Mn_Ca in Ca2Ga2O5 in Ima2, no. 46 (site fraction 1/8) was studied in r2SCAN+rVV10, where its net magnetic moment of the simulation cell (spin only) equals 5 Bohr magnetons and its maximum local spin moment equals 4.358 Bohr magnetons.
Within rVV10, Ni substituting for Ga in GaS in R-3m (1 in 14) is found to have a net magnetic moment of the simulation cell (spin only) of 1 Bohr magnetons and a maximum local spin moment of 0.662 Bohr magnetons.
N_C in Al2CO (aluminum monoxycarbide) in P-4m2, no. 115 (site fraction 1/8) was studied in PBEsol (remark: doubtful), where its net magnetic moment of the simulation cell (spin only) equals 0.333 Bohr magnetons and its maximum local spin moment equals 0.005 Bohr magnetons.
Pt substituting for Ag in SrAgCrSe3 in P21/m (1 in 4) was studied in r2SCAN, where its net magnetic moment of the simulation cell (spin only) equals 11 Bohr magnetons and its maximum local spin moment equals 3.086 Bohr magnetons.
S_F in SrPdF6 in R-3, no. 148 (site fraction 1/24) was studied in MS-B86bl, where its net magnetic moment of the simulation cell (spin only) equals 1.001 Bohr magnetons and its maximum local spin moment equals 0.541 Bohr magnetons.
Within r2SCAN, Mg_Li in Cs2LiPO4 in Cmc2_1, no. 36 (site fraction 1/4) is found to have a net magnetic moment of the simulation cell (spin only) of 1 Bohr magnetons and a maximum local spin moment of 0.050 Bohr magnetons.
Co_Cr in CrAu6In in P4/mmm, no. 123 (site fraction 1/4) was studied in r2SCAN (remark: not the ground state), where its net magnetic moment of the simulation cell (spin only) equals 14.78 Bohr magnetons and its maximum local spin moment equals 4.005 Bohr magnetons.
Within r2SCAN+rVV10, a neutral N interstitial in Mg3HfTi2N6 in C2/m (48-atom cell) is found to have a net magnetic moment of the simulation cell (spin only) of 1 Bohr magnetons and a maximum local spin moment of 0.250 Bohr magnetons.
Within PBEsol, Cl_O (next to 1 W) in ordered BaW0.5Mo0.5O4 in I-4, no. 82 (site fraction 1/16) is found to have a net magnetic moment of the simulation cell (spin only) of 1 Bohr magnetons.
Within r2SCAN+D3(BJ), Cl substituting for O (site 4 of 4) in Ba2ZnSi2O7 in C2/c (1 in 14) is found to have a net magnetic moment of the simulation cell (spin only) of 1 Bohr magnetons and a maximum local spin moment of 0.118 Bohr magnetons.
Within CAM-B3LYP, Fe substituting for Si in chalcopyrite ZnSiAs2 in I-42d (1 in 8) is found to have a net magnetic moment of the simulation cell (spin only) of 4 Bohr magnetons and a maximum local spin moment of 3.650 Bohr magnetons.
Mn_As (4-fold site) in Cd2GeAs4 in Pnma, no. 62 (site fraction 1/16) was studied in optPBE-vdW (remark: doubtful: the moment doesn't fit the electron count, so bands are partly filled on this k-mesh), where its net magnetic moment of the simulation cell (spin only) equals 4.443 Bohr magnetons and its maximum local spin moment equals 3.766 Bohr magnetons.
Cd_Al (site 1 of 2) in ordered In1.5Al0.5O3 in R-3, no. 148 (site fraction 1/4) was studied in r2SCAN, where its net magnetic moment of the simulation cell (spin only) equals 1 Bohr magnetons and its maximum local spin moment equals 0.099 Bohr magnetons.
V_Al^0 in Li2TlAlSe4 in I-4, no. 82 (40-atom supercell) was studied in r2SCAN, where its net magnetic moment of the simulation cell (spin only) equals 1 Bohr magnetons and its maximum local spin moment equals 0.291 Bohr magnetons.
A neutral O vacancy in NpOSe in P4/nmm (24-atom cell) was studied in HSEsol, where its net magnetic moment of the simulation cell (spin only) equals 26 Bohr magnetons and its maximum local spin moment equals 2.791 Bohr magnetons.
Cu substituting for Au in TiCo4Au in F-43m (1 in 4) was studied in PBEsol (remark: doubtful: two programs disagree under PBEsol), where its net magnetic moment of the simulation cell (spin only) equals 17.35 Bohr magnetons.
Cd_Ge^0 in Cd2GeSe4 in I-4, no. 82 (35-atom supercell) was studied in PBEsol (remark: doubtful: the moment doesn't fit the electron count, so bands are partly filled on this k-mesh), where its net magnetic moment of the simulation cell (spin only) equals 0.525 Bohr magnetons and its maximum local spin moment equals 0.050 Bohr magnetons.
Within r2SCAN, As_Se (site 2 of 6) in MgCd2Se3 in Cm, no. 8 (site fraction 1/12) (remark: doubtful: the moment doesn't fit the electron count, so bands are partly filled on this k-mesh) is found to have a net magnetic moment of the simulation cell (spin only) of 0.778 Bohr magnetons and a maximum local spin moment of 0.280 Bohr magnetons.
Pd_Ir in Ca2IrNiO6 in C2/m, no. 12 (site fraction 1/4) was studied in LDA+U (remark: doubtful: the moment doesn't fit the electron count, so bands are partly filled on this k-mesh), where its net magnetic moment of the simulation cell (spin only) equals 10.68 Bohr magnetons and its maximum local spin moment equals 1.678 Bohr magnetons.
Ta_Ni in L12 Ni3Fe (site fraction 1/24) was studied in mTASK (remark: doubtful), where its net magnetic moment of the simulation cell (spin only) equals 41.05 Bohr magnetons.
Within r2SCAN, O_i^0 in Rb2Mn3S4 in Ibam, no. 72 (36-atom supercell) (remark: not the ground state) is found to have a net magnetic moment of the simulation cell (spin only) of 60 Bohr magnetons and a maximum local spin moment of 4.413 Bohr magnetons.
N substituting for O (next to 1 Pt and 2 Sn) in SnPtO4 in I41md (1 in 16) was studied in WC, where its net magnetic moment of the simulation cell (spin only) equals 1 Bohr magnetons and its maximum local spin moment equals 0.693 Bohr magnetons.
Within MS0, V_S^0 in SnGe2STe2 in P3m1, no. 156 (24-atom supercell) is found to have a net magnetic moment of the simulation cell (spin only) of 0.049 Bohr magnetons and a maximum local spin moment of 0.005 Bohr magnetons.
Ag_Se (site 2 of 2) in β-selenium dioxide (site fraction 1/8) was studied in TASK, where its net magnetic moment of the simulation cell (spin only) equals 1 Bohr magnetons and its maximum local spin moment equals 0.476 Bohr magnetons.